Calculated properties

LiY2Mg (P4mm, No. 99) | PET-OMat-S (machine-learned potential) | lowest optical-branch frequency at the BZ center (negative for an imaginary mode) 110.1 1/cm
SnB2TiS6 (R-3, No. 148) | PBEsol+DMFT | largest local d moment surviving at long times in the paramagnet 0.067 Bohr magnetons | largest instantaneous d-shell magnetic moment 1.436 Bohr magnetons